Task: estimate the LDA result for Ta4N3 [I4/mmm] (uniaxial [001] strain of +0.8%).
Answer: atomic volume 11.4 Å3/atom

Q: What does PET-MAD-S 1.6+D3(BJ) (machine-learned potential) give for Sn2HfGeN4 [Cm]?
A: The atomic volume is 15.1 Å3/atom.

Q: What does PET-MAD-S 1.6 (machine-learned potential) give for InAlSn2 [P4/mmm] (remark: without LO-TO splitting)?
A: The maximum zone-center phonon frequency (no LO-TO splitting) is 198 cm⁻¹.

Task: estimate the MACE-MPA-0 (machine-learned potential) result for Li2GaBS4 [I-4].
Answer: atomic volume 17.6 Å3/atom

As measured, Ga2O3 (C2/m) has a thermal conductivity of 0.2 W/(cm K) (β).
Task: estimate the PBEsol result for β-gallium oxide.
Answer: lowest zone-center optical phonon frequency (negative if imaginary) 106.0 cm⁻¹, κ_l,avg (300 K) 16.56 W/m-K and orientation-averaged phonon thermal conductivity at room temperature for isotopically pure material 16.72 W/m-K

Q: What does TM give for InAl2N3 [P-3m1]?
A: The theoretical energy band gap is 2.73 eV.

Q: What does r2SCAN give for TiAg2Sb [P4/mmm]?
A: The in-plane ρ_0 × λ (⊥ c) is 11.98 10⁻¹⁶ Ω m² and the ρ_0λ along c is 41.97 10⁻¹⁶ Ω m².

Task: estimate the AFQMC result for KNaSbH [P3m1].
Answer: cohesive energy (E_coh) 2.132 eV per atom

Task: estimate the SevenNet-l3i5 (machine-learned potential) result for lithium zinc bromide [I-4].
Answer: Hill-averaged shear modulus G_H 3.47 GPa, Young's modulus E in the Hill approximation 9.33 GPa, second-order elastic constant C11 12.54 GPa, second-order elastic constant C12 10.60 GPa, second-order elastic constant C13 8.04 GPa and second-order elastic constant C33 13.03 GPa

Task: estimate the r2SCAN result for Ti4ZnSiC2 [P-6m2].
Answer: near-Fermi-level density of states (DOS, window half-width ≈ 0.2 eV) 0.433 states/eV per atom

Task: estimate the optB86b-vdW result for WCoAl5 [P4/mmm].
Answer: atomic volume 14.9 Å3/atom

Q: What does HSE06 give for Hf4NbWAl6 [C2/m]?
A: The atomic volume is 17.7 Å3/atom.

Q: What does SevenNet-l3i5 (machine-learned potential) give for SrMg2Cu [R3m]?
A: The lowest zone-center optical phonon frequency (negative if imaginary) is 79.16 cm⁻¹.

Task: estimate the r2SCAN result for Co3PdC [Pm-3m].
Answer: atomic volume 11.0 Å3/atom

Task: estimate the r2SCAN result for LiYPdGe [F-43m].
Answer: atomic volume 17.1 Å3/atom

Q: What does GW (G0W0 from PBEsol) give for Ga2S2Te [Cc]?
A: The theoretical smallest direct gap is 2.772 eV.

Task: estimate the LDA result for KNaCu2Se2 [P-3m1] (remark: doubtful: the gap is so narrow that the bands may be crossed or inverted).
Answer: theoretical energy band gap 0.04 eV

Task: estimate the SCAN result for Na2SrSiO4 [I-42m].
Answer: atomic volume 13.0 Å3/atom

Q: What does PET-OMat-S (machine-learned potential) give for RbCuC2 [P42/mmc]?
A: The enthalpy of formation is 0.21 eV per atom.

Task: estimate the HISS result for Hf2Ge [I4/mcm] (remark: without LO-TO splitting).
Answer: maximum zone-center phonon frequency (no LO-TO splitting) 254 cm⁻¹

Q: What does PBEsol give for Ti2Nb2Ru [R-3m]?
A: The theoretical energy band gap is 0.00 eV.

Task: estimate the rev-vdW-DF2 result for V4Pt [R-3m].
Answer: near-Fermi-level density of states (DOS, window half-width ≈ 0.2 eV) 1.040 states/eV per atom

Q: What does PBEsol+DMFT give for Nb6BiSb [Pm-3]?
A: The max. long-lived d moment (PM state) is 0.024 μ_B, the largest instantaneous d-shell moment m_inst is 1.740 μ_B and the quasiparticle mass enhancement factor m*/m_b is 1.113.

Experiment gives unstrained CdS (cubic, F-43m) a density of 4.82 g/cm³.
Q: What does r2SCAN give for zinc-blende cadmium sulfide [F-43m] (uniaxial [001] strain of -0.5%)?
A: The D_calc is 4.715 g/cm3, the nearest-neighbor distance averaged over all atoms is 2.547 Å, the smallest first-neighbour distance of cadmium is 2.547 Å, the first-shell Cd bond distance (max.) is 2.547 Å and the average lateral strain is 0.212 %.